Simulation summary

formula	case	functional	remark	result
gaseous Co(tmeda)(CH3)Cl	tmeda: tetramethylethylenediamine	ωB97X-D3(BJ)	-	net dipole moment 7.97 D
gaseous Sn(MeCp)2	name: bis(methylcyclopentadienyl)tin	ωB97M-V without VV10//ωB97X-D3(BJ)	-	net dipole moment 0.27 D
gaseous WO(CH3O)4	-	ωB97X-D3(BJ)	-	net dipole moment 0.36 D
gaseous CdC14H28N2S4, the monomer of Cd2(C7H14NS2)4 (C7H14NS2 has SMILES CC(C)N(C(=S)[S-])C(C)C)	of the crystal in space group P21/c, Z = 2 (primitive cell)	rev-vdW-DF2	-	permanent electric dipole moment (μ) 0.07 D; harmonic wavenumber of the lowest-frequency vibrational mode 13 cm-1
gaseous Ni(NH2NH)(NO)	-	ωB97X-D3(BJ)	spin-contaminated	net dipole moment 3.52 D
gaseous Co(Me-amd)(CH3)	Me-amd: N,N'-dimethylacetamidinate	ωB97X-D3(BJ)	-	net dipole moment 3.55 D
gaseous Ga(CH3)2(PH2)	-	ωB97X-D3(BJ)	-	net dipole moment 1.58 D
gaseous RhH(acac)Br(CO)	acac: acetylacetonate	ωB97X-D3(BJ)	-	net dipole moment 5.92 D
gaseous NbH2(C2H5)Cp2	-	ωB97X-D3(BJ)	-	net dipole moment 2.47 D
gaseous RhH(hfac)(OH)(CO)	hfac: hexafluoroacetylacetonate	ωB97X-D3(BJ)	a species has a lower, rearranged form	net dipole moment 1.36 D
gaseous SiCl(CH3)2(SCH3)	-	ωB97X-D3(BJ)	-	net dipole moment 1.81 D